Relaxed structures from a DFT study of B2H6 adsorbed on fluorinated bixbyite In2O3(111), with 3.4 bridging F per nm²

They can include metastable forms and reference structures, such as a clean host or a free molecule. Learned potentials proposed many of the starting structures, and made any amorphous part.

A slab (B2F12H6In48O66), relaxed in r2SCAN+rVV10 with the first 43 atoms held:
134
Lattice="14.3236 0 0 -7.1618 12.4046 0 0 0 30" pbc="T T F"
F 4.151 0.143 5.001
F 12.12 3.526 5
F 5.206 8.733 5
F -0.077 6.39 5.285
F 1.662 9.144 5.285
F -1.592 9.274 5.285
O 3.451 6.006 5.653
O -3.689 6.41 5.653
O 0.231 12.391 5.653
O 8.844 3.03 5.839
O 5.36 3.228 5.839
O 7.274 6.145 5.839
O 10.521 0.148 5.889
O 2.026 3.216 5.889
O 8.93 9.039 5.889
In -1.907 5.341 6.19
In 3.485 8.084 6.189
In -1.586 11.382 6.19
In 3.672 1.929 6.34
In 7.034 1.99 6.258
In 10.812 2.217 6.339
In 9.079 5.097 6.258
In 5.365 5.315 6.258
In 6.994 8.256 6.339
In -0.003 8.269 6.433
In 1.715 5.209 6.535
In -3.512 8.311 6.535
In 1.789 11.287 6.535
In 0.351 2.24 6.654
In -5.401 10.977 6.654
In 5.042 11.591 6.654
O 1.878 0.639 6.799
O 12.827 1.309 6.797
O 6.772 10.455 6.797
O -0.246 4.362 7.107
O 3.502 10.012 7.106
O -3.265 10.432 7.107
O 5.278 0.785 7.202
O 11.001 4.179 7.202
O 5.2 7.438 7.201
O -1.668 7.31 7.318
O 1.661 7.307 7.317
O -0.001 10.191 7.318
O 7.312 2.246 8.328
O 5.447 4.945 8.328
O 8.714 5.207 8.326
O 10.554 1.843 8.536
O 3.479 2.338 8.535
O 7.444 8.219 8.534
O 1.933 4.872 8.707
O -3.911 8.291 8.709
O 1.971 11.645 8.707
O 0.292 2.023 8.836
O -5.56 11.136 8.835
O 5.261 11.65 8.834
In 2.059 0.867 9.153
In 5.419 1.286 9.208
In 12.539 1.352 9.155
In 10.491 4.044 9.204
In 5.563 7.065 9.207
In 6.88 10.185 9.153
In -0.002 4.142 9.316
In -3.578 10.332 9.316
In 3.574 10.337 9.31
In 7.157 4.133 9.367
In 8.756 1.203 9.463
In 3.822 4.215 9.462
In 1.781 6.919 9.472
In 8.895 6.983 9.457
In -2.061 7.4 9.475
In 0.271 10.489 9.472
O -0.299 6.246 9.791
O 1.895 9.027 9.783
O -1.605 9.541 9.795
O -1.929 3.396 9.935
O 5.181 9.04 9.932
O -3.263 12.372 9.931
O 6.881 0.049 10.123
O 10.83 5.928 10.111
O 3.764 6.42 10.122
O 5.597 3.041 10.38
O 8.883 3.326 10.379
O 6.994 6.033 10.377
O 1.663 0.966 11.299
O 12.652 0.96 11.3
O 7.163 10.479 11.297
O 9.125 0.847 11.465
O 0.248 3.937 11.528
O 3.327 4.074 11.463
O 9.02 7.482 11.461
O -3.885 10.215 11.528
O 3.628 10.662 11.516
O 1.499 6.968 11.798
O -1.891 7.618 11.788
O 0.38 10.208 11.826
In -0.352 6.043 11.99
In 2.112 9.082 11.967
In -1.76 9.683 11.994
In -1.71 3.063 12.102
In 5.363 9.399 12.099
In -3.659 12.354 12.097
In 14.322 -0.001 12.164
In 7.332 0.011 12.317
In 3.501 6.047 12.314
In 10.631 6.324 12.284
In 10.841 0.183 12.443
In 1.894 2.925 12.445
In 8.742 9.299 12.44
In 8.956 2.953 12.458
In 5.236 3.163 12.459
In 7.273 6.283 12.457
O -1.773 11.639 12.735
O -2.035 5.059 12.759
O 3.793 8.128 12.752
O 7.052 2.116 12.877
O 8.952 5.05 12.87
O 5.46 5.236 12.874
O 3.663 1.844 13.013
O 10.889 2.257 13.01
O 6.923 8.307 13.012
F 0.058 1.882 13.33
F -5.568 11.405 13.332
F 5.498 11.512 13.328
F 2.182 4.757 13.641
F -4.115 8.113 13.643
F 1.957 11.918 13.644
H 0.004 6.842 14.195
H -1.384 9.292 14.331
H -1.966 7.321 14.639
B -0.789 6.964 15.091
B -1.642 8.478 15.175
H -0.505 8.08 15.723
H -0.932 6.097 15.884
H -2.408 8.734 16.04

A slab (B2F12H6In48O66), relaxed in r2SCAN+rVV10 with the first 43 atoms held:
134
Lattice="14.3236 0 0 -7.1618 12.4046 0 0 0 30" pbc="T T F"
F 4.151 0.143 5.001
F 12.12 3.526 5
F 5.206 8.733 5
F -0.077 6.39 5.285
F 1.662 9.144 5.285
F -1.592 9.274 5.285
O 3.451 6.006 5.653
O -3.689 6.41 5.653
O 0.231 12.391 5.653
O 8.844 3.03 5.839
O 5.36 3.228 5.839
O 7.274 6.145 5.839
O 10.521 0.148 5.889
O 2.026 3.216 5.889
O 8.93 9.039 5.889
In -1.907 5.341 6.19
In 3.485 8.084 6.189
In -1.586 11.382 6.19
In 3.672 1.929 6.34
In 7.034 1.99 6.258
In 10.812 2.217 6.339
In 9.079 5.097 6.258
In 5.365 5.315 6.258
In 6.994 8.256 6.339
In -0.003 8.269 6.433
In 1.715 5.209 6.535
In -3.512 8.311 6.535
In 1.789 11.287 6.535
In 0.351 2.24 6.654
In -5.401 10.977 6.654
In 5.042 11.591 6.654
O 1.878 0.639 6.799
O 12.827 1.309 6.797
O 6.772 10.455 6.797
O -0.246 4.362 7.107
O 3.502 10.012 7.106
O -3.265 10.432 7.107
O 5.278 0.785 7.202
O 11.001 4.179 7.202
O 5.2 7.438 7.201
O -1.668 7.31 7.318
O 1.661 7.307 7.317
O -0.001 10.191 7.318
O 7.313 2.25 8.327
O 5.45 4.946 8.327
O 8.718 5.212 8.328
O 10.554 1.845 8.534
O 3.478 2.34 8.535
O 7.444 8.219 8.536
O 1.934 4.871 8.706
O -3.912 8.292 8.709
O 1.97 11.644 8.709
O 0.292 2.02 8.834
O -5.561 11.135 8.835
O 5.259 11.649 8.835
In 2.059 0.866 9.153
In 5.416 1.291 9.205
In 12.538 1.351 9.154
In 10.495 4.053 9.208
In 5.565 7.065 9.207
In 6.879 10.184 9.154
In -0.001 4.138 9.311
In -3.577 10.332 9.318
In 3.571 10.335 9.315
In 7.16 4.135 9.367
In 8.759 1.207 9.46
In 3.824 4.216 9.462
In 1.783 6.917 9.469
In 8.898 6.984 9.464
In -2.064 7.401 9.474
In 0.271 10.489 9.473
O -0.301 6.245 9.781
O 1.894 9.022 9.788
O -1.604 9.539 9.798
O -1.928 3.395 9.933
O 5.178 9.04 9.933
O -3.262 12.374 9.93
O 6.878 0.055 10.115
O 10.835 5.933 10.125
O 3.765 6.419 10.121
O 5.598 3.043 10.379
O 8.887 3.328 10.379
O 6.995 6.033 10.38
O 1.661 0.965 11.298
O 12.649 0.958 11.298
O 7.159 10.479 11.299
O 9.125 0.848 11.464
O 0.253 3.929 11.516
O 3.33 4.074 11.463
O 9.022 7.483 11.466
O -3.884 10.218 11.526
O 3.62 10.658 11.526
O 1.494 6.953 11.794
O -1.878 7.623 11.803
O 0.385 10.227 11.813
In -0.355 6.034 11.967
In 2.099 9.07 11.975
In -1.757 9.685 11.998
In -1.707 3.06 12.1
In 5.357 9.395 12.1
In -3.662 12.352 12.097
In 14.319 -0.001 12.164
In 7.319 0.033 12.296
In 3.503 6.044 12.315
In 10.646 6.349 12.317
In 10.839 0.182 12.441
In 1.895 2.923 12.441
In 8.74 9.301 12.444
In 8.962 2.963 12.459
In 5.236 3.168 12.458
In 7.279 6.285 12.459
O -1.773 11.64 12.741
O -2.021 5.056 12.752
O 3.786 8.122 12.75
O 7.054 2.126 12.872
O 8.963 5.057 12.876
O 5.463 5.237 12.875
O 3.665 1.843 13.01
O 10.89 2.255 13.011
O 6.918 8.307 13.01
F 0.054 1.884 13.327
F -5.568 11.411 13.33
F 5.492 11.518 13.33
F 2.175 4.754 13.638
F -4.132 8.144 13.639
F 1.928 11.928 13.657
H 0.785 8.284 14.156
H -1.09 9.16 14.323
H 0.609 10.272 14.584
B 0.061 9.098 14.658
H 0.088 8.941 15.947
B 0.666 10.145 15.908
H 1.801 10.026 16.228
H -0.072 10.934 16.395

A slab (B2F12H6In48O66), relaxed in r2SCAN+rVV10 with the first 43 atoms held:
134
Lattice="14.3236 0 0 -7.1618 12.4046 0 0 0 30" pbc="T T F"
F 4.151 0.143 5.001
F 12.12 3.526 5
F 5.206 8.733 5
F -0.077 6.39 5.285
F 1.662 9.144 5.285
F -1.592 9.274 5.285
O 3.451 6.006 5.653
O -3.689 6.41 5.653
O 0.231 12.391 5.653
O 8.844 3.03 5.839
O 5.36 3.228 5.839
O 7.274 6.145 5.839
O 10.521 0.148 5.889
O 2.026 3.216 5.889
O 8.93 9.039 5.889
In -1.907 5.341 6.19
In 3.485 8.084 6.189
In -1.586 11.382 6.19
In 3.672 1.929 6.34
In 7.034 1.99 6.258
In 10.812 2.217 6.339
In 9.079 5.097 6.258
In 5.365 5.315 6.258
In 6.994 8.256 6.339
In -0.003 8.269 6.433
In 1.715 5.209 6.535
In -3.512 8.311 6.535
In 1.789 11.287 6.535
In 0.351 2.24 6.654
In -5.401 10.977 6.654
In 5.042 11.591 6.654
O 1.878 0.639 6.799
O 12.827 1.309 6.797
O 6.772 10.455 6.797
O -0.246 4.362 7.107
O 3.502 10.012 7.106
O -3.265 10.432 7.107
O 5.278 0.785 7.202
O 11.001 4.179 7.202
O 5.2 7.438 7.201
O -1.668 7.31 7.318
O 1.661 7.307 7.317
O -0.001 10.191 7.318
O 7.311 2.248 8.327
O 5.446 4.945 8.328
O 8.715 5.209 8.327
O 10.553 1.844 8.535
O 3.479 2.338 8.537
O 7.444 8.219 8.534
O 1.932 4.872 8.709
O -3.912 8.29 8.709
O 1.972 11.646 8.706
O 0.293 2.023 8.836
O -5.56 11.136 8.835
O 5.262 11.649 8.834
In 2.059 0.866 9.155
In 5.418 1.288 9.208
In 12.539 1.352 9.153
In 10.492 4.046 9.205
In 5.561 7.064 9.207
In 6.88 10.184 9.153
In -0.003 4.142 9.318
In -3.579 10.331 9.315
In 3.575 10.336 9.31
In 7.157 4.135 9.367
In 8.755 1.205 9.462
In 3.822 4.215 9.464
In 1.78 6.919 9.473
In 8.894 6.983 9.46
In -2.063 7.397 9.473
In 0.276 10.491 9.47
O -0.301 6.248 9.798
O 1.9 9.023 9.781
O -1.603 9.535 9.788
O -1.928 3.394 9.931
O 5.181 9.039 9.932
O -3.261 12.371 9.933
O 6.877 0.053 10.122
O 10.832 5.93 10.115
O 3.762 6.418 10.125
O 5.597 3.043 10.38
O 8.884 3.328 10.379
O 6.993 6.034 10.379
O 1.664 0.962 11.299
O 12.653 0.958 11.298
O 7.164 10.477 11.297
O 9.126 0.849 11.464
O 0.25 3.934 11.526
O 3.327 4.073 11.466
O 9.022 7.48 11.464
O -3.883 10.212 11.526
O 3.628 10.661 11.515
O 1.494 6.968 11.806
O -1.892 7.626 11.813
O 0.389 10.224 11.794
In -0.353 6.043 11.997
In 2.109 9.082 11.968
In -1.748 9.69 11.975
In -1.709 3.058 12.097
In 5.36 9.398 12.099
In -3.658 12.348 12.101
In 7.16 12.402 12.164
In 7.333 0.013 12.315
In 3.498 6.047 12.317
In 10.631 6.323 12.295
In 10.84 0.181 12.441
In 1.894 2.921 12.444
In 8.741 9.298 12.44
In 8.958 2.952 12.458
In 5.237 3.163 12.459
In 7.272 6.282 12.459
O -2.036 5.051 12.741
O 3.789 8.127 12.751
O -1.77 11.624 12.75
O 7.051 2.114 12.875
O 8.95 5.048 12.872
O 5.458 5.235 12.876
O 3.666 1.839 13.01
O 10.89 2.254 13.01
O 6.92 8.305 13.01
F 0.059 1.879 13.33
F -5.565 11.403 13.331
F 5.498 11.511 13.327
F 2.173 4.755 13.64
F 1.953 11.912 13.638
F -4.137 8.113 13.655
H -0.414 8.964 14.147
H -0.253 6.902 14.344
H -2.059 7.838 14.587
B -0.767 7.939 14.662
B -1.981 7.971 15.908
H -0.649 8.064 15.95
H -2.438 9.023 16.207
H -2.306 6.948 16.411

A slab (B2F12H6In48O66), relaxed in r2SCAN+rVV10 with the first 43 atoms held:
134
Lattice="14.3236 0 0 -7.1618 12.4046 0 0 0 30" pbc="T T F"
F 4.151 0.143 5.001
F 12.12 3.526 5
F 5.206 8.733 5
F -0.077 6.39 5.285
F 1.662 9.144 5.285
F -1.592 9.274 5.285
O 3.451 6.006 5.653
O -3.689 6.41 5.653
O 0.231 12.391 5.653
O 8.844 3.03 5.839
O 5.36 3.228 5.839
O 7.274 6.145 5.839
O 10.521 0.148 5.889
O 2.026 3.216 5.889
O 8.93 9.039 5.889
In -1.907 5.341 6.19
In 3.485 8.084 6.189
In -1.586 11.382 6.19
In 3.672 1.929 6.34
In 7.034 1.99 6.258
In 10.812 2.217 6.339
In 9.079 5.097 6.258
In 5.365 5.315 6.258
In 6.994 8.256 6.339
In -0.003 8.269 6.433
In 1.715 5.209 6.535
In -3.512 8.311 6.535
In 1.789 11.287 6.535
In 0.351 2.24 6.654
In -5.401 10.977 6.654
In 5.042 11.591 6.654
O 1.878 0.639 6.799
O 12.827 1.309 6.797
O 6.772 10.455 6.797
O -0.246 4.362 7.107
O 3.502 10.012 7.106
O -3.265 10.432 7.107
O 5.278 0.785 7.202
O 11.001 4.179 7.202
O 5.2 7.438 7.201
O -1.668 7.31 7.318
O 1.661 7.307 7.317
O -0.001 10.191 7.318
O 7.308 2.252 8.353
O 5.474 4.964 8.36
O 8.738 5.237 8.361
O 10.54 1.849 8.546
O 3.488 2.34 8.564
O 7.46 8.219 8.579
O 1.921 4.889 8.74
O -3.914 8.278 8.741
O 1.955 11.644 8.71
O 0.293 2.028 8.848
O -5.552 11.124 8.848
O 5.238 11.654 8.83
In 2.056 0.861 9.148
In 12.538 1.351 9.131
In 6.851 10.202 9.101
In 5.419 1.292 9.216
In 10.481 4.02 9.188
In 5.59 7.074 9.207
In -0.009 4.147 9.32
In -3.568 10.329 9.303
In 3.556 10.333 9.302
In 7.173 4.149 9.391
In -2.057 7.352 9.384
In 8.747 1.192 9.465
In 3.826 4.221 9.485
In 1.786 6.928 9.481
In 0.265 10.477 9.456
In 8.903 7.003 9.552
O 1.868 9.029 9.815
O -1.932 3.401 9.937
O -0.336 6.268 9.916
O 5.166 9.045 9.93
O -1.603 9.431 9.874
O -3.256 12.352 9.959
O 10.852 5.932 10.136
O 3.791 6.428 10.124
O 6.848 0.01 10.151
O 5.6 3.058 10.411
O 8.896 3.36 10.428
O 7.071 6.091 10.443
O 7.111 10.533 11.242
O 12.623 0.943 11.288
O 1.66 0.957 11.314
O 9.101 0.844 11.473
O 3.316 4.109 11.512
O 3.587 10.669 11.519
O 0.264 3.898 11.556
O -3.869 10.19 11.583
O 9.216 7.474 11.722
O 1.55 6.949 11.814
O 0.365 10.211 11.896
In 2.099 9.079 11.998
In -1.734 9.811 11.98
In -1.708 2.994 12.08
In -0.245 5.947 12.1
In 5.314 9.43 12.083
In -3.668 12.38 12.117
In 14.293 0.028 12.173
In 10.553 5.949 12.243
F -1.799 7.697 12.223
In 3.564 6.092 12.29
In 8.612 9.408 12.266
In 7.322 0.015 12.356
In 1.904 2.889 12.444
In 10.821 0.174 12.46
In 8.918 2.871 12.489
In 5.23 3.161 12.492
In 7.239 6.28 12.54
O -2.025 5.004 12.708
O 3.797 8.149 12.794
O -1.797 11.69 12.825
O 7.017 2.087 12.926
O 5.452 5.237 12.926
O 10.88 2.248 13.031
O 8.857 4.958 12.978
O 6.917 8.336 12.951
O 3.653 1.853 13.052
F -5.622 11.386 13.334
F 5.49 11.494 13.331
F 0.019 1.879 13.361
F 1.946 11.949 13.679
F 2.197 4.684 13.789
H 1.068 5.497 14.316
O 0.208 6.029 14.336
H -2.573 7.267 14.734
H -1.828 5.449 15.177
B -0.558 5.854 15.477
B -2.147 6.604 15.633
H -0.999 7.058 15.98
H -0.142 5.204 16.382
H -2.758 6.426 16.634

A slab (F12In48O66), relaxed in r2SCAN+rVV10 with the first 43 atoms held:
126
Lattice="14.3236 0 0 -7.1618 12.4046 0 0 0 26" pbc="T T F"
F 4.151 0.143 5.001
F 12.12 3.526 5
F 5.206 8.733 5
F -0.077 6.39 5.285
F 1.662 9.144 5.285
F -1.592 9.274 5.285
O 3.451 6.006 5.653
O -3.689 6.41 5.653
O 0.231 12.391 5.653
O 8.844 3.03 5.839
O 5.36 3.228 5.839
O 7.274 6.145 5.839
O 10.521 0.148 5.889
O 2.026 3.216 5.889
O 8.93 9.039 5.889
In -1.907 5.341 6.19
In 3.485 8.084 6.189
In -1.586 11.382 6.19
In 3.672 1.929 6.34
In 7.034 1.99 6.258
In 10.812 2.217 6.339
In 9.079 5.097 6.258
In 5.365 5.315 6.258
In 6.994 8.256 6.339
In -0.003 8.269 6.433
In 1.715 5.209 6.535
In -3.512 8.311 6.535
In 1.789 11.287 6.535
In 0.351 2.24 6.654
In -5.401 10.977 6.654
In 5.042 11.591 6.654
O 1.878 0.639 6.799
O 12.827 1.309 6.797
O 6.772 10.455 6.797
O -0.246 4.362 7.107
O 3.502 10.012 7.106
O -3.265 10.432 7.107
O 5.278 0.785 7.202
O 11.001 4.179 7.202
O 5.2 7.438 7.201
O -1.668 7.31 7.318
O 1.661 7.307 7.317
O -0.001 10.191 7.318
O 7.335 2.273 8.311
O 5.49 4.937 8.316
O 8.723 5.247 8.325
O 10.549 1.845 8.532
O 3.478 2.333 8.545
O 7.462 8.233 8.569
O 1.926 4.867 8.712
O -3.916 8.291 8.74
O 1.966 11.642 8.694
O 0.299 2.037 8.842
O -5.557 11.119 8.839
O 5.223 11.662 8.821
In 6.83 10.215 9.109
In 2.051 0.853 9.172
In 5.413 1.307 9.198
In 12.546 1.358 9.152
In 10.478 4.008 9.176
In 5.604 7.07 9.195
In 8.745 1.197 9.441
In 7.182 4.147 9.356
In -0.008 4.176 9.354
In -2.079 7.382 9.428
In -3.552 10.319 9.374
In 3.523 10.323 9.363
In 3.847 4.212 9.455
In 1.844 6.895 9.459
In 8.895 6.998 9.529
In 0.281 10.505 9.478
O 1.862 8.974 9.823
O -1.933 3.417 9.924
O -0.366 6.292 9.894
O 5.151 9.033 9.902
O -1.572 9.462 9.911
O -3.251 12.359 9.933
O 6.87 0.099 10.085
O 10.79 5.906 10.077
O 3.866 6.354 10.084
O 5.637 3.054 10.372
O 8.89 3.38 10.401
O 7.063 6.067 10.399
O 7.036 10.552 11.229
O 1.665 0.929 11.322
O 12.652 0.996 11.286
O 9.144 0.905 11.438
O 0.265 3.935 11.549
O 3.38 4 11.464
O 3.613 10.704 11.519
O 1.703 6.663 11.604
O -3.971 10.219 11.557
O 9.075 7.445 11.697
O 0.558 10.465 11.668
F -2.502 7.713 11.76
In -1.663 3.076 12.088
In -0.231 6.128 12.111
In 1.831 8.843 12.078
In 5.199 9.406 12.07
In -1.421 9.61 12.109
In -3.619 12.293 12.097
In 14.282 0.034 12.19
In 10.546 5.974 12.182
In 8.54 9.416 12.215
In 7.346 0.057 12.307
In 3.575 5.994 12.299
In 10.839 0.203 12.441
In 1.913 2.892 12.445
In 5.228 3.121 12.445
In 8.943 2.886 12.46
In 7.237 6.289 12.487
O -1.978 5.118 12.711
O -0.132 8.131 12.829
O 3.682 8.107 12.757
O -1.74 11.561 12.753
O 7.032 2.103 12.895
O 8.87 4.97 12.948
O 5.485 5.2 12.898
O 6.827 8.34 12.904
O 3.683 1.775 13.013
O 10.916 2.316 12.987
F 0.057 1.9 13.352
F -5.742 11.32 13.37
F 5.471 11.598 13.363
F 2.221 4.67 13.659
F 1.955 12.14 13.698
